Formula	Case	Functional	Remark	Result
an extra Ti atom in amorphous Ta50C25N25	relaxed from the largest voids, mean over sites	PBEsol on r2SCAN geometries	the same calculation in r2SCAN missed its lab check; a learned potential made the glass; a lower path may be missing; the glass settled further at some sites; an estimate, as the glass settled further at some sites; single hops understate the barrier to diffusion	E_sol at the TS of the minimum-barrier hop (vs. bulk Ti) 0.55 eV
excess Zn atom in non-crystalline Ru80P20	initially placed in the largest voids and relaxed, averaged over sites	r2SCAN	not checked against measurements; a learned potential made the glass; some hops end in hardly any well	E_sol at the TS of the minimum-barrier hop (vs. bulk Zn) 1.78 eV
excess Y atom in non-crystalline Ru80P20	initially placed in the largest voids and relaxed, averaged over sites	PBEsol on r2SCAN geometries	not checked against measurements; a learned potential made the glass; some hops end in hardly any well	E_sol at the TS of the minimum-barrier hop (vs. bulk Y) 1.57 eV
excess Ge atom in non-crystalline TaC	initially placed in the largest voids and relaxed, averaged over sites	RPBE on r2SCAN geometries	the same calculation in r2SCAN missed its lab check; a learned potential made the glass; an estimate, as the glass settled further at some sites; the glass settled further at some sites; some hops don't start from their lowest state; single hops understate the barrier to diffusion	E_sol at the TS of the minimum-barrier hop (vs. bulk Ge) 2.33 eV